With DFT-HSE06, we obtain for interstitial Mo (Moᵢ) diffusion in rutile SnO₂ (+3 charge state, unpaired electrons: 3) (remark: At the lowest form or the saddle a carrier is only weakly bound, and spreads over much of the supercell; If the spin changes on the way, to 1 unpaired electrons, the barrier in r2SCAN could be as low as 1.38 eV; If the spin changes on the way, to 1 unpaired electrons, the barrier in HSE06 could be as low as 1.51 eV) a migration barrier (along [1 0 0]) of 1.80 eV.
Calculations on interstitial Ca in Sr4CaO5 (I4/m) with r²SCAN with HSE06 band edges (remark: further charges may be stable) yield a transition level above valence band (+2/+1) of 4.81 eV, a transition level below conduction band (+2/+1) of 0.08 eV, a transition level above valence band (+1/0) of 4.87 eV and a transition level below conduction band (+1/0) of 0.02 eV.
With r²SCAN+rVV10 with HSE06 band edges, we obtain for Si incorporated on the As sublattice (Si(As)) in BaAs₂F₁₂ (P1) (position 1a, x/a = 0.9, y/b = 0.67, z/c = 0.74) (remark: further charges may be stable) a unpaired electrons (charge 0) of 1 and a unpaired electrons (charge -1) of 0.00.
Calculations on a Mg-site vacancy (V(Mg)) in Mg₆GeO₈ (Fm-3m) with r²SCAN with HSE06 band edges yield a zero phonon line (electron capture at charge -1) of 3.68 eV, a relaxation energy (electron capture at charge -1) of 1.36 eV, a mean phonon energy (electron capture at charge -1) of 66 meV, a lower bound on the Huang Rhys factor (electron capture at charge -1) of 20.6, a classical barrier to nonradiative capture (electron capture at charge -1) of 1.00 eV and an emission peak if radiative (electron capture at charge -1) of 2.33 eV.
Calculations on Hf incorporated on the Si sublattice adjacent to H at an interstitial site (Hf(Si)–Hᵢ) in low quartz (SiO₂) with DFT-HSE06 yield a binding energy (positive if they attract) (Fermi level at the valence band's top) of 0.27 eV, a binding energy (positive if they attract) (Fermi level at mid-gap) of 0.27 eV, a binding energy (positive if they attract) (Fermi level at the conduction band's bottom) of 0.78 eV and a binding energy (positive if they attract) (between neutral defects) of 0.14 eV.
Calculations on the Hg self-interstitial (Hgᵢ) in mercury zinc selenide (HgZnSe₂) (I-42d) with r²SCAN+rVV10 with HSE06 band edges (remark: further charges may be stable) yield a transition level above valence band (+2/+1) of 0.98 eV, a transition level below conduction band (+2/+1) of 0.02 eV, a transition level above valence band (+1/0) of 1.00 eV and a transition level below conduction band (+1/0) of 0.00 eV.
Calculations on Ge incorporated on the Al sublattice adjacent to Si incorporated on the Al sublattice (Ge(Al)–Si(Al)) in wurtzite AlN (P6₃mc) with DFT-HSE06 yield a metastable transition level above valence band (-1/-2) of 5.32 eV and a metastable transition level below conduction band (-1/-2) of 0.27 eV.
With DFT-r2SCAN, we obtain for fluorite-type Ga₂Au(110) (top layer Ga2Au, then Ga2Au) an outer atoms move out from slab middle (Au) of -0.02 Å and an outer atoms move out from slab middle (Ga) of 0.12 Å.
Calculations on Li incorporated on the Zn sublattice adjacent to N incorporated on the O sublattice (Li(Zn)–N(O)) in indium gallium zinc oxide (InGaZnO₄) (P2/m) (ordered alloy phase) with PBE0 (remark: N_O(+4) may not be converged) yield a binding energy (positive if they attract) (Li_Zn(-1) + N_O(+4) → Li_Zn–N_O(+3)) of 0.94 eV.
With r²SCAN with HSE06 band edges, we obtain for C on O's site in BaNiO2 (Cmcm) (remark: further charges may be stable) a transition level above valence band (0/-1) of 1.59 eV and a transition level below conduction band (0/-1) of 1.09 eV.
With r²SCAN with HSE06 band edges, we obtain for Cl incorporated on the O sublattice (Cl(O)) in InSeO₄H (P-1) (2i position, fractional coordinates 0.35, 0.88, 0.31) a unpaired electrons (charge +1) of 0.00, a unpaired electrons (charge 0) of 1 and a unpaired electrons (charge -1) of 0.00.
Calculations on intermetallic Ho₄NiGa₁₂(110) (Im-3m) (top layer a half layer of Ga, then Ho₂Ga₂) with DFT-r2SCAN yield a work function of 4.00 eV.
With DFT-r2SCAN, we obtain for the (001) surface of wolframite-type ScNbO4 (P2/c) (ending in O over O and ScNb, from the bulk band edges) an electron affinity of 3.43 eV.
With DFT-r2SCAN, we obtain for Zn₂GeSiP₄(101) (I-4) (top layer Zn, then P and Ge, from the bulk band edges) an electron affinity of 3.53 eV.
With r²SCAN with HSE06 band edges, we obtain for Cd incorporated on the Cu sublattice (Cd(Cu)) in cuprite Cu₂O a transition level above valence band (+1/0) of 1.28 eV, a transition level below conduction band (+1/0) of 0.75 eV, a transition level above valence band (0/-1) of 1.77 eV and a transition level below conduction band (0/-1) of 0.26 eV.
With r²SCAN with HSE06 band edges, we obtain for F incorporated on the O sublattice (F(O)) in cubic double perovskite WMgBa₂O₆ (remark: further charges may be stable) a transition level above valence band (+1/0) of 3.38 eV and a transition level below conduction band (+1/0) of 0.94 eV.